Simulation summary

* NbRh5, (100) slab, approximately 8 Å thick, with Ta on the outermost Nb sites: r2SCAN electron work function 4.81 eV
* CaCu4Zn2 [No. 139]: PBEsol lowest zone-center optical phonon frequency (negative if imaginary) 97.81 cm-1
* Mg3Se2Te [No. 9], (010) face, film thickness 6.5 Å: LDA (remark: doubtful: it includes the strain energy of another functional's geometry) surface energy γ 0.57 J m-2
* TaNb7N5 [Amm2], neutral Nb vacancy (site 2 of 4), 26-atom cell, from the pure elements: r2SCAN+SOC (remark: doubtful: it includes the strain energy of another functional's geometry) E_f 1.95 eV
* FeCoAl2 [No. 123], Pt on the Co site, sublattice concentration 1/8: r2SCAN (remark: doubtful: it includes the strain energy of another functional's geometry) substitutional energy -1.15 eV
* NbNiSi [No. 129]: MACE-MPA-0 (machine-learned potential) E_f -0.74 eV/atom
* Ta4GaGeC2 [P-6m2], (11-20) surface, 7.9 Å film: PBEsol DOS within ~0.2 eV of EF 0.527 states/eV per atom
* LiScAuAl [F-43m], Lu substituting for Sc, 1 in 8: r2SCAN substitutional energy 0.21 eV
* ScPt2Zn [No. 119], (100) face, film thickness 3.8 Å: SCAN+rVV10 (remark: doubtful: it includes the strain energy of another functional's geometry) surface energy γ 1.68 J m-2
* RhCoCuAl3 [No. 38]: PBEsol mean atomic volume 12.5 Å³ per atom
* wolframite-type ScTaO4 [P2/c], Mo substituting for Ta, 1 in 4: MS1 net magnetic moment of the simulation cell (spin only) 1 μ_B, largest single-site spin moment (m_max) 0.824 μ_B
* RuIr3Co [No. 12]: PBEsol speed of sound (longitudinal, polycrystalline) 5.496 km s⁻¹, polycrystalline transverse sound velocity 2.986 km s⁻¹, Debye temperature from elastic constants 419.0 K
* zinc silicate-V: r2SCAN-L (remark: doubtful: it includes the strain energy of another functional's geometry) E_f -2.07 eV/atom [expt.: Zn2SiO4 (R-3): formation enthalpy -1636.7 kJ/mol (298 K)]
* TiCo2Ni [P4/mmm], neutral Co vacancy, 32-atom cell, from the pure elements: PBEsol E_f 1.96 eV
* Mg6CoNiO8 [No. 123], neutral missing O atom (next to 6 Mg), 32 atoms per supercell: r2SCAN mean outward NN displacement Δr around the defect 0.091 Å, maximum atomic displacement in the host lattice 0.142 Å
* Fe2Co2Ge [R-3m]: MACE-MPA-0 (machine-learned potential) VRH shear modulus G 78.15 GPa, modulus of elasticity (Hill average) 208.2 GPa, elastic stiffness constant C11 359.4 GPa, elastic stiffness constant C12 159.1 GPa, elastic stiffness constant C13 107.8 GPa, elastic stiffness constant C33 390.7 GPa
* Ca2FeO3Br [No. 129], two-dimensional crystal, thickness 1 layer: PBEsol+DMFT (remark: not the ground state) largest local d moment surviving at long times in the paramagnet 4.611 μ_B, instantaneous d-shell moment (maximum over sites) 4.646 μ_B
* PbCd5S3Se3 [No. 8], neutral missing Cd atom (site 3 of 5), 36 atoms per supercell: HSE06 calculated largest energy gap near the Fermi level 0.594 eV, calculated HOMO-LUMO gap 0.460 eV, net magnetic moment of the simulation cell (spin only) 2 μ_B, largest single-site spin moment (m_max) 0.283 μ_B
* SnGe2Se2Te [No. 36], (010) face, film thickness 9.1 Å: LDA (remark: doubtful: it includes the strain energy of another functional's geometry) surface energy γ 0.18 J m-2
* Sb3AsS6, two-dimensional crystal: LDA (remark: doubtful) E_vac − E_CBM 4.66 eV
* β-InSe [P63/mmc], Co substituting for Se, 6.25% Co: PBEsol+DMFT largest local d moment surviving at long times in the paramagnet 1.871 μ_B, instantaneous d-shell moment (maximum over sites) 2.017 μ_B
* Ti5Ru6Al [No. 71], neutral H interstitial, pure-element reservoirs, 24-atom supercell: PET-MAD-S 1.6 (machine-learned potential) E_f 0.24 eV
* CoTeBr [Pmmn], sheet, 2 layers: vdW-DF electron work function 5.71 eV
* tin sesquiselenide (Sn2Se3) [No. 62]: SevenNet-l3i5 (machine-learned potential) B0 12 GPa
* Ti3Br2Cl4 [No. 1]: rev-vdW-DF2 (remark: doubtful: it relaxed to a cell whose proportions differ from the given one's by over 8%) orientationally averaged effective hole mass (harmonic average) 1.065 mₑ, TiCl2–TiBr2 mixing energy (R3m endmembers as reference) 4.639 meV per atom
* MgPt7 [No. 225], Fe on the Pt site (next to 12 Pt), 3.57% Fe substitution: TM DOS within ~0.4 eV of EF 0.957 states/eV per atom, near-EF spin polarization 1.33 %, net magnetic moment of the simulation cell (spin only) 4.466 μ_B, largest single-site spin moment (m_max) 3.198 μ_B
* MnCoP6 [C2/m], neutral P vacancy (site 2 of 4), 32-atom cell, from the pure elements: r2SCAN+rVV10 E_f 2.74 eV
* In2Ga3P5 [I-4m2], (100) surface, 4.0 Å film: PBEsol surface energy γ 0.64 J m-2
* Ba4SrCa3Bi4 [No. 121]: PBEsol speed of sound (longitudinal, polycrystalline) 2.601 km s⁻¹, polycrystalline transverse sound velocity 1.279 km s⁻¹, Debye temperature from elastic constants 126.6 K
* Pb6STe5 [No. 2], Ga on the Pb site (next to 1 S and 5 Te), sublattice concentration 1/12: r2SCAN unit-cell parameter a 4.513 Å, b-axis length 7.941 Å, c 11.95 Å, mean dopant–neighbour distance over the 6 closest atoms 3.147 Å, atomic volume change ΔΩ/Ω0 -0.726 %
* BaCaIrZn6 [No. 156]: HSE06 DOS within ~0.4 eV of EF 0.377 states/eV per atom
* CoAlCl6, neutral missing Al atom in a sheet, 32 atoms per supercell: r2SCAN+rVV10 (remark: doubtful: the run may have ended in a false, metastable or unconverged electronic or spin state) ionization potential (IP) 7.48 eV